{"compound": "aqueous cleavage of the Si-O bond of Si(C(CH3)3)(OH)2-OSiH3 (a cluster model of a low-k film or a silane's monolayer) by acid hydrolysis with H3O⁺", "system": "3 additional explicit H₂O, etchant at 1 mol L⁻¹, associative reaction path", "method": "PBE0-D3(BJ)/SMD//B3LYP-D4", "remark": "this method missed its lab check; in ωB97M-V/SMD it lies below a neighboring minimum, so is no barrier from that side; probably too high, as the hydronium must stay beside the bond", "ΔG_TS2 relative to the free reactants (Si-O breaking, T = 25 °C) [kJ/mol]": 101.9}
{"compound": "Ni at the Mo(110)/TiN(111) coincidence interface with N-terminated TiN", "system": "A = 0.98 nm² per solute, coincidence lattice of 14:13 surface meshes, azimuthal rotation 0.8°, TiN strained by 0.2% and -2.7%", "method": "GGA-PBEsol", "remark": "not checked against measurements; an idealized interface, with no sites tried inside the TiN", "min E_seg vs. substitutional solute in bulk Mo (E_seg < 0: segregation favored) [eV]": -0.53}
{"compound": "non-crystalline In-Ga oxide of metal composition In:Ga = 3:1", "system": "In atom (bonded to 6 O at 2.05 to 2.34 Å), defect-free, melt-quenched sample 6", "method": "r2SCAN meta-GGA", "remark": "such values missed their lab check, which had only other elements; a learned potential made the glass", "C_Q(¹¹⁵In) [MHz]": -254, "electric field gradient asymmetry parameter": 0.18}
{"compound": "TiTaN2", "space_group": "I41/amd", "system": "O migration by the interstitial mechanism, on the way O takes a site of N and pushes that atom out", "method": "r2SCAN+rVV10 on rescaled r2SCAN geometries", "remark": "not checked against measurements; the real crystal is probably full of vacancies, unlike this ideal one", "activation barrier for 3D migration neglecting zero-point vibrational energy [eV]": 1.09, "Em for 3D diffusion (incl. r2SCAN ZPE) [eV]": 1.07}
{"compound": "amorphous GeO2 with one added Ir atom", "system": "charge: +1, configurational average over supercells", "method": "r2SCAN meta-GGA", "remark": "a learned potential made the glass", "Bader charge on the iridium (Ir) atom before migration [e]": 0.83, "net spin moment at the start of migration [μ_B]": 0.0, "first-neighbor distance of Ir at the starting point of the migration path [Å]": 2.00, "glass strain energy at the initial minimum of the migration path [eV]": 5.09}
{"compound": "rocksalt-structured ZnO with substitutional Ga (12.5% of cation sites) and charge-compensating cation vacancies (6.25% of cation sites)", "system": "zero external stress, random alloy modelled by one Zn39Ga6O48 SQS", "method": "DFT-LDA", "a [Å]": 4.201}
{"compound": "orthorhombic zirconia", "space_group": "Pca2_1", "system": "polar orthorhombic, axes b < c < a, shear on the (001) plane along [010], other stress components relaxed", "method": "r2SCAN meta-GGA", "ΔV/V0 at shear strain γ = 9.6% [%]": 0.4}
{"compound": "non-crystalline Ga-Zn oxide of metal composition Ga:Zn = 1:2", "system": "O atom (bonded to 2 Ga and 1 Zn; 3.00 Å from the defect) at an O vacancy (charge +2; the missing O was bonded to 1 Ga and 2 Zn; nearest metals Zn at 2.1 Å, Zn at 2.1 Å, Ga at 2.5 Å, Zn at 2.9 Å and Zn at 3.3 Å)", "method": "LAK on r2SCAN geometries", "remark": "such values missed their lab check; a learned potential made the glass; includes a lasting rearrangement of the glass", "NQCC C_Q for ¹⁷O [MHz]": 5.18}
{"compound": "B substituting for Ta in amorphous Ta50Si20N30", "system": "avg. over sites", "method": "RPBE on r2SCAN geometries", "remark": "not checked against measurements; a learned potential made the glass; some hops differ from the host atom's; only 1 site gave a value; sites were chosen for an easy hop of the host's atom", "binding energy to a neighboring Ta vacancy (positive = attractive) [eV]": 0.23, "vacancy-hop activation energy relative to Ta self-diffusion (migration barrier difference minus binding energy) [eV]": -1.10}
{"compound": "cleavage of the Si–N bond of the silicon nitride cluster model Si(NH2)3-NH2 by HF in aqueous solution", "system": "1 extra explicit H2O, 1 M etchant, associative mechanism", "method": "ωB97M-V/C-PCM//B3LYP-D4", "remark": "this method missed its lab check; ωB97M-V's Si-N barriers are far below those from measured etch rates", "Gibbs free energy barrier at 25 °C (largest rise from the reactants or any preceding minimum) [kJ/mol]": 22.2, "log10 k (Eyring, per bond, k in s⁻¹, 25 °C, 1 M etchant)": 8.9}
{"compound": "alpha-alumina", "space_group": "R-3c", "system": "Cr at the Al position (Cr_Al), charge +2, spin 1/2, about C1 symmetry, nucleus: O with 3 Al at 1.88 to 2.02 Å and 1 Cr at 1.96 Å, 1.96 Å from the atom with the most spin", "method": "HSE06 hybrid DFT", "¹⁷O A_iso [MHz]": -0.71, "electron–nuclear dipolar coupling constant T for ¹⁷O (A∥ = A_iso + 2T) [MHz]": -4.42, "CQ(¹⁷O) [MHz]": 3.51, "asymmetry parameter η": 0.79, "net unpaired spin inside the atomic Voronoi polyhedron [electrons]": 0.003, "local p-channel spin population (PAW-sphere projection) [electrons]": -0.003}
{"compound": "the reaction Ru(dmbd)(CO)3* → Ru(CO)3* + dmbd* on Ru(10-15) precovered with 5.9 CO per nm²", "system": "1.69 nm² cell, dmbd: 2,3-dimethylbutadiene", "method": "r2SCAN+rVV10//rev-vdW-DF2", "remark": "the same calculation in rev-vdW-DF2 missed its lab check on clean surfaces' barriers; the clean surface was searched harder than the layer; no saddle was found on the path", "change in peak energy of the proposed reaction pathway from the clean surface, both referenced to the gas phase [eV]": 1.12}
{"compound": "reaction Hf(MeCp)(NH2)* → Hf(NH2)* + (MeCp)* on Hf/N-terminated HfN(100)", "method": "harmonic transition-state theory on RPBE//rev-vdW-DF2", "log10 of the forward rate constant in s⁻¹ at 200 °C": -9.5, "log10 of the forward rate constant in s⁻¹ at 300 °C": -5.6, "log10 of the forward rate constant in s⁻¹ at 400 °C": -2.8, "log10(k_rev/s⁻¹) at 300 °C, per site at unit coverages": 8.2}
{"compound": "Si dangling bond (backed by three Si) with P in place of the Si near the interface of SiO2 on Si0.75Ge0.25(001) strained to Si", "system": "d_int = 0.8 Å (in Si0.75Ge0.25, from interface #2)", "method": "HISS", "remark": "one site in one model; shallow levels aren't counted", "thermodynamically stable charge state for all Fermi levels in the Si0.75Ge0.25 gap [e]": 0.00}
{"compound": "(101) surface of α-cristobalite SiO2 with 4.9 Q³ silanols/nm²", "system": "band of the O-H stretch of hydrogen-bonded OH bonded to Si (the higher in wavenumber of 2 such; one mode per cell) at the reacting site after the step O-Ru(C5H5)(CO)2* + H2O → O-Ru(OH)(CO)2* + CpH (earlier: RuCpEt(CO)2 binds at O-H and loses Et as C2H6), supercell cross-section 1.6 nm²", "method": "r2SCAN+rVV10", "remark": "not checked against measurements; the product may have lower forms", "infrared band strength per cell for out-of-plane polarisation [km/mol]": 0.1}
{"compound": "β-Ga2O3(010), fluorinated to 2.9 nm⁻² terminal and 8.7 nm⁻² bridging F", "system": "Cl atom (in Cl3Hf; bonded to Hf, and to Ga of the surface) of reacted HfCl4 (split into Cl3Hf (on F and Ga) and Cl (on Ga)), areal coverage of 0.73 per square nanometer", "method": "r2SCAN+rVV10", "remark": "the surface is metastable, as it has a lower form; other products may be lower", "Cl–Hf bond length [Å]": 2.47, "r(Cl_ads–Ga_surf) [Å]": 2.45, "height z (z = 0 at the top heavy atom of the adsorbate-free surface) [Å]": 1.4}
{"compound": "hydroxylated hexagonal La2O3(0001) at a coverage of 10.0 OH per nm²", "system": "reaction O-Ti(NMe2)3* + H2O → O-Ti(NMe2)2(OH)* + HNMe2 (co-reactant's ligand exchange; following O-H* + Ti(NMe2)4 → O-Ti(NMe2)3* + HNMe2; the grafted Ti is bonded to one O and one OH of the surface), periodic surface cell, 1.20 nm²", "method": "rev-vdW-DF2//r2SCAN+rVV10", "remark": "not checked against measurements", "pre-reaction adsorption energy, negative when bound [eV]": -0.57, "reaction energy ΔE, separated reactants → separated products [eV]": -0.50, "reaction energy from separated reactants to separated products, best site found [eV]": -0.69, "ΔE_rxn from the separated reactants to the adsorbed products, prior to desorption [eV]": -0.64, "ΔE_des of the gaseous product [eV]": 0.14}
{"compound": "reaction Rh(CH2CHCHCH2)(Cp)* → Rh(CH2CHCCH2)(Cp)* + H* on Rh(111) precovered with 10.2 O per nm²", "system": "cell cross-section 1.57 nm^2", "method": "harmonic transition-state theory on optB88-vdW//rev-vdW-DF2", "remark": "the same calculation in rev-vdW-DF2 missed its lab check on clean surfaces' barriers; an adsorbate's ring lies on the surface, and has nearly left its metal; may be too fast, as any rise to the separated fragments isn't counted", "log10 of the forward rate constant in s⁻¹ at 200 °C": 3.6, "log10 of the forward rate constant in s⁻¹ at 300 °C": 5.5, "log10 of the forward rate constant in s⁻¹ at 400 °C": 6.9}
{"compound": "shorted FeCAP made of (001)-oriented Pca21 Hf0.5Zr0.5O2 and W(110) electrodes", "system": "8 cation planes thick, ordered alloy, bcc W strained to fit the film, abrupt single-domain model, polarization counted from cubic fluorite, with 1/6 O added for each outermost cation at its top interface, at the top electrode", "method": "RPBE on r2SCAN+rVV10 geometries", "remark": "the same calculation in r2SCAN+rVV10 missed its lab check; includes any change in the interface's bonding", "change in electron Schottky barrier height on polarization reversal (P away from minus toward the electrode) [eV]": -0.43}
{"compound": "BN", "space_group": "F-43m", "system": "Co migration by the interstitial mechanism, path: the lowest for long-range travel, charge +1", "method": "GGA-PBEsol", "remark": "a rival form or path lies close; not checked against measurements", "lowest principal value of the migration dipole tensor, P_saddle − ⟨P_ground⟩ with the ground state averaged over its orientations (positive when it dilates the lattice) [eV]": -14.9, "intermediate principal value of the saddle-point elastic dipole tensor relative to the orientation-averaged ground state (positive = expansive) [eV]": 7.1, "ΔP_max, largest principal elastic dipole of the transition state after subtracting the orientation-averaged ground-state dipole (positive for dilatation of the crystal) [eV]": 16.5}
{"compound": "reactant complex of the gas-phase ligand exchange Rh(EtCp)(CO)2 + AlH3 → RhH(CO)2 + AlH2(EtCp)", "system": "singlet state", "method": "ωB97M-V//ωB97X-D3(BJ)", "remark": "not checked against measurements", "enthalpy at 298 K with respect to the infinitely separated reactants [kJ/mol]": -74.1}
{"compound": "NbN/Al0.86B0.14N/NbN stack in short circuit ((0001)-oriented wurtzite film, Nb-terminated (111) electrodes)", "system": "8 cation monolayers, zigzag-chain minority-cation order, rs-NbN epitaxially strained to the film, single-domain state", "method": "TASK on r2SCAN+rVV10 geometries", "remark": "the same calculation in r2SCAN+rVV10 missed its lab check; an electrode reconstructed; an interface reacted; includes any change in the interface's bonding", "change in electron Schottky barrier height on polarization reversal (P away from minus toward the electrode) [eV]": -0.47}
{"compound": "4H-silicon carbide", "system": "complex of Al at the Si position and an interstitial F atom (Al_Si–F_i), at a hexagonal (h) Si lattice site, total spin moment 1 μB in the -1 charge state and 0 μB in the -2 charge state", "method": "r2SCAN meta-GGA", "remark": "one charge is never the lowest (negative U); the pair isn't bound at some charges", "generalised configuration coordinate offset ΔQ between the -1 and -2 charge states [amu^½ Å]": 1.73, "maximum ionic displacement between the -1 and -2 charge states [Å]": 0.23}
{"compound": "amorphous oxide with a metal composition of In:Ga:Zn = 2:1:3", "system": "Zn atom (neighbours O at 1.98, 2.00, 2.17 and 2.18 Å; H at 1.67 Å; nearest metal Zn at 2.64 Å; 1.67 Å from the defect) at an O vacancy with one H 2.6 Å away (charge -1; as H on metal; the missing O was bonded to 3 In and 1 Zn; the metals nearest to the vacant site are In at 1.8 Å, Zn at 2.3 Å, In at 2.3 Å, In at 2.6 Å and Zn at 2.8 Å)", "method": "r2SCAN meta-GGA", "remark": "not checked against measurements; a learned potential made the glass; it may ionize in a larger cell; metals trap two of the electrons, and in HSE06 such forms are almost never as stable as charge +1; without the cell's charged background, about 0.2 eV higher per unit of positive charge; with the core hole its sign may differ", "initial-state ΔBE(Zn 1s) vs. the Zn mean in the defect-free film [eV]": 0.33, "initial-state ΔBE(Zn 1s) vs. the same atom without the defect [eV]": -0.27}
{"compound": "reaction Ni(EtCp)2(g) + 1/3 Si3H8(g) → NiSi(s) + 2 cyclo[C(CHCH3)CHCHCHCH](g) + 7/3 H2(g)", "method": "r2SCAN+rVV10//rev-vdW-DF2", "remark": "this method missed its lab check, putting depositions too far uphill", "ΔEel for the reaction [eV]": 0.85, "reaction free energy at 200 °C with each gas at 1 bar [eV]": -1.32, "reaction free energy at 300 °C with each gas at 1 bar [eV]": -1.70, "reaction free energy at 400 °C with each gas at 1 bar [eV]": -2.08}
{"compound": "amorphous In-Ga-Zn oxide (In:Ga:Zn = 1:3:2)", "system": "O atom (bonded to 1 In, 1 Ga and 1 Zn at 1.81 to 2.16 Å), defect-free, quenched sample 6", "method": "r2SCAN meta-GGA", "remark": "such values missed their lab check; a learned potential made the glass", "NQCC C_Q for ¹⁷O [MHz]": 5.21, "electric field gradient asymmetry parameter": 0.37}
{"compound": "bare anatase TiO2(001)", "system": "etch step *TiF2 + HF(g) → *TiF2-F + H (on 1 F) (HF splitting its H-F bond; once the site has reacted with 2 HF), 1.28 nm² cell", "method": "ωB97M-V//r2SCAN+rVV10", "remark": "not checked against measurements; a barrierless path may exist; a higher saddle may lie on the way; a lower path may exist; the saddle may be that of another motion; the surface is metastable, as it has a lower form", "reaction barrier with respect to the adsorbed reactant [eV]": 1.44, "saddle-point energy relative to the separated reactants [eV]": 0.69}
{"compound": "Si(111), with one OH on each top Si atom", "system": "ordered monolayer of the silanetriol C18H40O3Si (O-H* + R-Si(OH)3 → O-Si(OH)2R* + H2O, R = octadecyl), 3.13 molecules/nm², 2 per cell", "method": "rev-vdW-DF2", "remark": "this kind of calculation missed its lab check; the silanes aren't cross-linked", "monolayer height, measured from the uncoated surface's highest atom to the molecules' highest atom with H omitted [Å]": 14.9}
{"compound": "non-crystalline Ga-Zn oxide of metal composition Ga:Zn = 2:1", "system": "Ga atom (bonded to 4 O; 3.34 Å from the defect) at interstitial H (charge -1; as a hydroxyl; nearest metals Ga at 2.5 Å, Ga at 2.7 Å, Ga at 3.1 Å, Ga at 3.3 Å and Ga at 3.3 Å)", "method": "r2SCAN meta-GGA", "remark": "not checked against measurements; a learned potential made the glass; metals trap two of the electrons; includes a lasting rearrangement of the glass; without the cell's charged background, about 0.2 eV higher per unit of positive charge; with the core hole its sign may differ", "initial-state ΔBE(Ga 1s) vs. the Ga mean in the defect-free film [eV]": -0.24, "initial-state ΔBE(Ga 1s) vs. the same atom without the defect [eV]": -0.13}
{"compound": "a-Ta2O5 surface, OH coverage 4.7 nm⁻²", "system": "etch step *Ta + *OH + HCl(g) → *Ta-Cl + H2O(g) (HCl turning OH into H2O), 1.27 nm^2 surface supercell", "method": "RPBE//r2SCAN+rVV10", "remark": "not checked against measurements; a barrierless path may exist; a higher saddle may lie on the way; one patch of a glass that a learned potential made; the saddle covers only a later part of the step; the surface is metastable, as it has a lower form", "activation barrier relative to the initial state [eV]": 0.48, "saddle-point energy relative to the separated reactants [eV]": 0.09}
{"compound": "NiCp(NO) adsorbed on Ni-terminated δ-Ni2Si(100) (axes b < a < c) precovered with 3.8 Cl per nm²", "system": "1.05 nm² cell", "method": "rev-vdW-DF2", "remark": "this method missed its lab check on clean surfaces; the layer rearranges into a higher form than its reference, and a lower one may exist; an adsorbate's ring lies on the surface, and has nearly left its metal", "adsorption energy E_ads (negative = bound) [eV]": -2.55, "ΔE_ads relative to the clean surface (positive = weaker adsorption) [eV]": 0.38}
{"compound": "adlayer of atomic Al on Al/Cu-terminated θ-CuAl2(101)", "system": "cell cross-section 1.41 nm^2", "method": "rev-vdW-DF2", "remark": "not checked against measurements; lies above a mixture of thinner and denser layers in rev-vdW-DF2", "mean formation energy per adsorbate under Al-rich conditions (μ_Al of the bulk solid) at 6.4 nm⁻² [eV]": -0.03, "mean formation energy per adsorbate under Al-rich conditions (μ_Al of the bulk solid) at 8.5 nm⁻² [eV]": -0.03, "mean formation energy per adsorbate under Al-rich conditions (μ_Al of the bulk solid) at 10.7 nm⁻² [eV]": -0.06}